L21 NbNi₂Ga(110) slab, film thickness 8.4 Å | DFT (LDA) | electronic DOS in a window of about ±0.2 eV centered on the Fermi energy 0.791 states/eV per atom
ZrNi₄P₂(001) slab (P4₂/mnm), film thickness 7.1 Å | DFT (r2SCAN) | electronic DOS in a window of about ±0.2 eV centered on the Fermi energy 0.712 states/eV per atom
Pd₂Ni₆N(111) slab (Fm-3m), film thickness 16.9 Å | DFT (r2SCAN) | electronic DOS in a window of about ±0.2 eV centered on the Fermi energy 1.261 states/eV per atom
MgLaNiAl, slab model of the (110) surface, ≈8-Å-thick layer with the outermost Al substituted by Tl, indices in the ordered crystal's lattice basis | DFT (PBEsol) | electronic DOS in a window of about ±0.2 eV centered on the Fermi energy 0.801 states/eV per atom
WSiC₂ (R3m) | DFT (LDA) | electronic DOS in a window of about ±0.2 eV centered on the Fermi energy 0.398 states/eV per atom | Fermi velocity averaged over the Fermi surface 3.427 10⁵ m/s
TiRh₅Zn₂(100) slab (I4/mmm), film thickness 9.8 Å | BEEF-vdW | electronic DOS in a window of about ±0.2 eV centered on the Fermi energy 0.817 states/eV per atom
Mg₅La₄Y(101) slab (P4/mmm), film thickness 11.4 Å | DFT (PBEsol) | electronic DOS in a window of about ±0.2 eV centered on the Fermi energy 1.167 states/eV per atom
TiNb₂Zn₆ (P6/mmm) | TM | electronic DOS in a window of about ±0.2 eV centered on the Fermi energy 0.540 states/eV per atom
Mg₃Pt₂PdGa₃(10-10) slab (P-62m), film thickness 6.0 Å | r²SCAN+D3(BJ)-ATM (remark: doubtful) | electronic DOS in a window of about ±0.2 eV centered on the Fermi energy 0.533 states/eV per atom
VSn₂(0001) slab (P6₂22), film thickness 4.9 Å | DFT (PBEsol) (remark: doubtful) | electronic DOS in a window of about ±0.2 eV centered on the Fermi energy 1.129 states/eV per atom
Nb₄Mo₃Cr(110) slab (P4/mmm), film thickness 4.5 Å | SOGGA | electronic DOS in a window of about ±0.2 eV centered on the Fermi energy 1.396 states/eV per atom | spin polarisation near the Fermi level -2.23 % | highest spin moment of any atom 1.394 μB
Rh₅CuAl₄(110) slab (P4/mmm), film thickness 8.4 Å | DFT (PBEsol) | electronic DOS in a window of about ±0.2 eV centered on the Fermi energy 0.586 states/eV per atom
MgAgCu₂(100) slab (I4/mmm), film thickness 3.8 Å | DFT (PBEsol) | electronic DOS in a window of about ±0.2 eV centered on the Fermi energy 0.419 states/eV per atom
HfCoSi₃(100) slab (Cmmm), film thickness 5.7 Å | DFT (PBEsol) | electronic DOS in a window of about ±0.2 eV centered on the Fermi energy 0.699 states/eV per atom
Fe₃Ge(110) slab (Fm-3m), film thickness 8.0 Å | DFT (PBEsol) | electronic DOS in a window of about ±0.2 eV centered on the Fermi energy 0.943 states/eV per atom | spin polarisation near the Fermi level -35.36 % | highest spin moment of any atom 2.587 μB
Pt₅NiGeSi₂ (I-4m2) | hybrid DFT (HSE06) | electronic DOS in a window of about ±0.2 eV centered on the Fermi energy 0.236 states/eV per atom
Zr₄NiGa (I422) | DFT (r2SCAN) | electronic DOS in a window of about ±0.2 eV centered on the Fermi energy 1.045 states/eV per atom
FeCo₃Ni₂(11-20) slab (P3m1), film thickness 7.4 Å | hybrid DFT (HSE06) | electronic DOS in a window of about ±0.2 eV centered on the Fermi energy 0.228 states/eV per atom | spin polarisation near the Fermi level 20.13 % | highest spin moment of any atom 3.377 μB
Au₅Zn₂Al₂(110) slab (C2/m), film thickness 8.2 Å | rev-vdW-DF2 | electronic DOS in a window of about ±0.2 eV centered on the Fermi energy 0.337 states/eV per atom
VWMoGe₆(100) slab (Fmm2), film thickness 4.6 Å | DFT (r2SCAN) | electronic DOS in a window of about ±0.2 eV centered on the Fermi energy 0.603 states/eV per atom
MgMnP (P4/nmm) | r²SCAN+SOC | electronic DOS in a window of about ±0.2 eV centered on the Fermi energy 0.328 states/eV per atom | highest spin moment of any atom 2.494 μB | largest absolute orbital contribution to an atom's magnetic moment 0.006 μB
ZrNiSi2 (Cmcm) | hybrid DFT (HSE06) | electronic DOS in a window of about ±0.2 eV centered on the Fermi energy 0.166 states/eV per atom
NpH₂ (neptunium dihydride) (Fm-3m) | rVV10 (remark: not the ground state) | electronic DOS in a window of about ±0.2 eV centered on the Fermi energy 0.961 states/eV per atom | Fermi velocity averaged over the Fermi surface 1.727 10⁵ m/s | spin polarisation near the Fermi level 60.52 % | highest spin moment of any atom 2.886 μB
Ir₂ZnAl, slab model of the (110) surface, thickness t ≈ 13 Å | HISS (remark: doubtful) | electronic DOS in a window of about ±0.2 eV centered on the Fermi energy 0.272 states/eV per atom
Ti₃Sb(111) slab (Pm-3m), film thickness 4.7 Å | hybrid DFT (HSE06) | electronic DOS in a window of about ±0.2 eV centered on the Fermi energy 0.778 states/eV per atom
Pt₅Ni (Cmmm) | hybrid DFT (HSE06) | electronic DOS in a window of about ±0.2 eV centered on the Fermi energy 0.588 states/eV per atom | spin polarisation near the Fermi level 7.86 % | highest spin moment of any atom 1.428 μB
YFe4Si2 (P42/mnm), (100) surface, 10.5 Å film | DFT (PBEsol) | electronic DOS in a window of about ±0.2 eV centered on the Fermi energy 0.741 states/eV per atom | spin polarisation near the Fermi level -9.41 % | highest spin moment of any atom 1.963 μB
V8Mo3 (C2/m), (001) surface, 11.3 Å film | DFT (PBEsol) | electronic DOS in a window of about ±0.2 eV centered on the Fermi energy 1.196 states/eV per atom
MgRu₂Al₃, slab model of the (110) surface, ≈9-Å-thick layer with the outermost Al substituted by Ga, indices in the ordered crystal's lattice basis | rMS-RPBEl | electronic DOS in a window of about ±0.2 eV centered on the Fermi energy 0.427 states/eV per atom
Sc₂Se(100) slab (Pnma), film thickness 3.6 Å | DFT (LDA) | electronic DOS in a window of about ±0.2 eV centered on the Fermi energy 1.791 states/eV per atom
HfZr₃Sb₂P₂(11-20) slab (P3m1), film thickness 9.5 Å | HSEsol | electronic DOS in a window of about ±0.2 eV centered on the Fermi energy 0.339 states/eV per atom
TiAl₅(100) slab (Cmmm), film thickness 7.9 Å | DFT (r2SCAN) | electronic DOS in a window of about ±0.2 eV centered on the Fermi energy 0.613 states/eV per atom